Calculated properties

HSE06@PBE run on Pb3WO6 (Fm-3m) finished: calculated smallest direct gap = 1.398 eV
rVV10 run on C6H8B2O4 (P-1), +2.4% biaxial strain in the (010) plane finished: calculated smallest direct gap = 3.293 eV
r²SCAN+D3(BJ) run on C46H26Br6N8O12 (P-1), pressurized to 1.5 GPa finished: calculated smallest direct gap = 1.494 eV
r²SCAN+D3(BJ) run on CH3Cl (Cmc21), at 6 GPa finished: calculated smallest direct gap = 6.256 eV
TPSS run on In7GaSe4S4 (P3m1), (0001) biaxial strain, ε = -1.5% finished: calculated smallest direct gap = 0.981 eV
HSE06+D3 run on C8H20Cu2I2N4S4 (P-1), +1.5% biaxial (010) strain at constant perpendicular cell length finished: calculated smallest direct gap = 3.309 eV
r2SCAN run on CTe2 (carbon ditelluride) (Pbcn), +2.4% biaxial (001) strain at constant perpendicular cell length finished: calculated smallest direct gap = 1.369 eV
r2SCAN run on Ag2Al2S3Te (C2), under uniaxial strain of -0.8% in the [001] direction finished: calculated smallest direct gap = 2.089 eV
HSEsol run on Pb2SnSTeSe (Cmcm) finished: calculated smallest direct gap = 0.455 eV
DD-r²SCANH run on O1-nickel dioxide, under uniaxial strain of -1.5% in the [0001] direction finished: calculated smallest direct gap = 2.479 eV
HSE06+D3 run on C2H4N2O2 (P21/c), at 3 GPa finished: calculated smallest direct gap = 4.793 eV, hole mass (harmonic mean over directions) = 2.303 m_e
sX-LDA run on NbNO5 (P4/nmm) finished: calculated smallest direct gap = 4.182 eV
HSE06 run on Sc2Bi4O9 (C2/m) finished: calculated smallest direct gap = 2.298 eV
rMGGAC run on cubic calcium metasilicate perovskite (Pm-3m), under uniaxial strain of -4.5% in the [001] direction finished: calculated smallest direct gap = 6.694 eV
r2SCAN run on Al4SSe5 (C2/m) finished: calculated smallest direct gap = 1.046 eV
HSE06 run on Bi2YInO6 (Pc) finished: calculated smallest direct gap = 4.362 eV
r²SCANh run on Ba2BiH (P4/nmm) finished: calculated smallest direct gap = 1.369 eV
r²SCAN+rVV10 run on Sn2SeTe (Pmn21), +1.6% uniaxial strain along [100] finished: calculated smallest direct gap = 0.896 eV
TM run on Ba3SrFe2O9 (P-3m1) finished: calculated smallest direct gap = 0.974 eV
HSEsol run on SrLaAgSe3 (C2/m), (010) biaxial strain, ε = -1.5% finished: calculated smallest direct gap = 1.703 eV
rev-vdW-DF2 run on GeH3Cl (chlorogermane) (Cmc2_1), pressurized to 1 GPa finished: calculated smallest direct gap = 4.489 eV
PBEsol0 run on Ti6Ga2O (Fm-3m) (remark: doubtful) finished: calculated smallest direct gap = 1.152 eV
HSE06@PBE run on InAl2Sb3 (Imm2) finished: calculated smallest direct gap = 1.400 eV
r2SCAN run on Li2SnGeS4 (Cm), (100) biaxial strain, ε = -0.5% finished: calculated smallest direct gap = 2.435 eV
r2SCAN run on Cd3Hg2S5 (Imm2) finished: calculated smallest direct gap = 0.690 eV
DD-r²SCANH run on Ca2SiS4 (calcium thiosilicate) (P2_1/m), fixed Sr2SiS4 cell finished: calculated smallest direct gap = 4.700 eV
HSE06 run on HgZn4S4Te (Imm2) finished: calculated smallest direct gap = 1.238 eV
HSE12s run on C10O10Tc2 (C2/c) finished: calculated smallest direct gap = 3.699 eV
r2SCAN run on CdH12TeO9 (R3), pressurized to 4.5 GPa finished: calculated smallest direct gap = 4.897 eV
HSE06 run on CdMg2S2Se (R3m) finished: calculated smallest direct gap = 2.618 eV
r2SCAN run on GeC (germanium carbide) (R3m), fixed SiC cell finished: calculated smallest direct gap = 4.091 eV
HSE06 run on CsRbNaYCl6 (F-43m) finished: calculated smallest direct gap = 6.571 eV